r2SCAN+rVV10 predicts that K4Mg2OsTaO6F6 [P4/nmm, #129] has a cell volume per atom of 12 Å³/atom.

r2SCAN+U predicts that NiFeHfO5 [Pbam, #55] has a cell volume per atom of 10 Å³/atom.

DFT-PBEsol gives TiVGa [P63/mmc, #194] a cell volume per atom of 14 Å³/atom.

DFT-r2SCAN gives ErMo3 [Fm-3m, #225] a cell volume per atom of 17 Å³/atom.

r2SCAN+rVV10 predicts that Ca5Bi6NiO12Cl6 [Amm2, #38] has a cell volume per atom of 18 Å³/atom.

r2SCAN+rVV10 gives Mn3AlAs3 [Cm, #8] a cell volume per atom of 19 Å³/atom.

r2SCAN+rVV10 gives Sn2SiS4 [P-1, #2] (NSP calculation) a cell volume per atom of 25 Å³/atom.

DFT-r2SCAN gives ScSiO3 [P21/c, #14] a cell volume per atom of 12 Å³/atom.

DFT-r2SCAN predicts that MgAl2TiO6 [P1] has a cell volume per atom of 10 Å³/atom.

DFT-r2SCAN gives TiMo2In [P42/mmc, #131] a cell volume per atom of 17 Å³/atom.

DFT-r2SCAN gives BaRh2O4 [Fd-3m, #227] a cell volume per atom of 14 Å³/atom.

DFT-r2SCAN gives SrZr(BO3)2 [P-31c, #163] a cell volume per atom of 12 Å³/atom.

r2SCAN+rVV10 predicts that Ti3AuSb5 [P-421m, #113] has a cell volume per atom of 22 Å³/atom.

DFT-r2SCAN predicts that Cu7Ga4 [Pmm2] (no spin) has a cell volume per atom of 13 Å³/atom.

r2SCAN+rVV10 gives AuScO [P-1, #2] a cell volume per atom of 15 Å³/atom.

r2SCAN+rVV10 predicts that Sc2Ge2Te5 [P1] has a cell volume per atom of 29 Å³/atom.